compound  symmetry  system  method  remark  result
rhodium metal (Rh)  No. 225  Ti_Rh-N_i pair, 108-site supercell, 2.03 Å apart, sharing 4 host neighbours, N beside 5 Rh  PBEsol on rescaled r²SCAN geometries  not checked against measurements; the interaction reaches far, so further shells and periodic images may matter  binding energy (positive if they attract) 0.406 eV
ruthenium (Ru)  No. 194  Mn_Ru-H_i pair, 96-site supercell  PBEsol on rescaled r²SCAN geometries  not checked against measurements; the functionals find different magnetic states  binding energy (of the most stable configuration found, positive if they attract) 0.113 eV
single Sr atom on S-deficient freestanding monolayer 1T-HfS2, one S atom removed from the top surface  -  -  HSE06+rVV10 on r²SCAN+rVV10 geometries  the same calculation in r2SCAN+rVV10 missed its lab check  binding energy (at its deepest site, against the free atom, positive if bound) 3.41 eV; energy relative to an adatom on the pristine sheet (at its deepest site) -0.09 eV
1T-ZrS2 monolayer, free-standing, with adjacent upper-face and lower-face S vacancies at minimum separation and one Nb atom  -  -  rev-vdW-DF2 on r²SCAN+rVV10 geometries  the same calculation in r2SCAN+rVV10 missed its lab check; includes a lasting relaxation of the sheet; the empty opening is metastable  binding energy (at its deepest site, against the free atom, positive if bound) 6.00 eV; energy relative to the free atom (at the transition state for passing through) -4.26 eV; energy relative to an adatom on the pristine sheet (at its deepest site) -0.22 eV; energy relative to an adatom on the pristine sheet (at the transition state for passing through) 1.53 eV
one Cl atom on free-standing monolayer 1H-WS2 with a double S vacancy spanning both faces at minimum separation  -  -  RPBE-D3(0) on r²SCAN+rVV10 geometries  barely checked against measurements  binding energy (at its deepest site, against the free atom, positive if bound) 2.85 eV; energy relative to ½ Cl2 (at its deepest site) -1.55 eV; energy relative to an adatom on the pristine sheet (at its deepest site) -2.00 eV
molybdenum (Mo)  No. 229  Ta_Mo-N_i pair, 108-site supercell, 3.55 Å apart, sharing 2 host neighbours, N beside 6 Mo  PBEsol on rescaled r²SCAN geometries  not checked against measurements  binding energy (positive if they attract) 0.039 eV
one Nb atom on free-standing monolayer 1H-MoS2 with Nb in place of one Mo  -  -  r²SCAN+rVV10  this method missed its lab check; a lower state that displaces an atom of the sheet isn't counted  binding energy (at its deepest site, against the free atom, positive if bound) 3.93 eV; energy relative to bulk Nb (at its deepest site) 2.83 eV; energy relative to an adatom on the pristine sheet (at its deepest site) -1.27 eV
single Ga atom on unsupported 1H-phase MoSe2 monolayer with a pore left by removing one Mo and its full shell of six Se  -  -  r²SCAN+rVV10  this method missed its lab check; the empty opening is metastable  binding energy (at its deepest site, against the free atom, positive if bound) 5.50 eV; energy relative to bulk Ga (at its deepest site) -2.47 eV; energy relative to an adatom on the pristine sheet (at its deepest site) -4.25 eV
W  Im-3m  Al-O pair (Al on W's site and interstitial O), 108-site supercell, 4.28 Å apart, sharing 1 host neighbour, O beside 4 W  RPBE on rescaled r²SCAN geometries  not checked against measurements; the interaction reaches far, so further shells and periodic images may matter  binding energy (positive if they attract) -0.004 eV
one S atom interacting with a free-standing 1H-WSe2 monolayer containing one V_Se on its top face  -  -  RPBE-D3(0) on r²SCAN+rVV10 geometries  barely checked against measurements  binding energy (at its deepest site, against the free atom, positive if bound) 6.00 eV; energy relative to an adatom on the pristine sheet (at its deepest site) -4.32 eV
copper (Cu)  No. 225  substitutional Mn-S pair (both on Cu sites), 108-site supercell, 2.50 Å apart, on lattice sites 2.53 Å apart, sharing 4 host neighbours  PBEsol on rescaled r²SCAN geometries  the same calculation in r2SCAN missed its lab check on indium's pairs in Cu and Ag  binding energy (positive if they attract) 0.115 eV
one Cd atom on free-standing monolayer 1T-SnS2 with two S vacancies, one in each face and as close as they can be  -  -  HSE06+rVV10 on r²SCAN+rVV10 geometries  the same calculation in r2SCAN+rVV10 missed its lab check  binding energy (at its deepest site, against the free atom, positive if bound) 0.73 eV; energy relative to the free atom (at the transition state for passing through) -0.12 eV; energy relative to an adatom on the pristine sheet (at its deepest site) -0.48 eV; energy relative to an adatom on the pristine sheet (at the transition state for passing through) 0.13 eV
one Br atom on free-standing graphene with a divacancy whose 4 rim atoms are replaced by O  -  -  r²SCAN+rVV10  barely checked against measurements  binding energy (at its deepest site, against the free atom, positive if bound) 1.37 eV; energy relative to ½ Br2 (at its deepest site) -0.22 eV; energy relative to an adatom on the pristine sheet (at its deepest site) -0.63 eV
one Sc atom on free-standing monolayer 1H-WSe2 with a vacancy of one W and three of its Se neighbours (cut from the upper face)  -  -  HSE06+rVV10 on r²SCAN+rVV10 geometries  the same calculation in r2SCAN+rVV10 missed its lab check  binding energy (at its deepest site, against the free atom, positive if bound) 6.22 eV; energy relative to the free atom (at the transition state for passing through) -5.88 eV; energy relative to an adatom on the pristine sheet (at its deepest site) -5.04 eV; energy relative to an adatom on the pristine sheet (at the transition state for passing through) -4.69 eV
nickel monosilicide (NiSi)  No. 62  As–As solute pair (both atoms on Si lattice sites), MnP type structure, 96-site supercell, 3.77 Å apart, on lattice sites 3.80 Å apart, sharing 2 host neighbours  PBEsol on rescaled r²SCAN geometries  not checked against measurements  binding energy (positive if they attract) 0.000 eV
one Sr atom on substrate-free monolayer 1H-WS2 with a W-centred vacancy including three of its first-shell S atoms (cut from the top face)  -  -  RPBE on r²SCAN+rVV10 geometries  the same calculation in r2SCAN+rVV10 missed its lab check  binding energy (at its deepest site, against the free atom, positive if bound) 3.16 eV; energy relative to the free atom (at the transition state for passing through) -1.11 eV; energy relative to an adatom on the pristine sheet (at its deepest site) -2.93 eV; energy relative to an adatom on the pristine sheet (at the transition state for passing through) -0.88 eV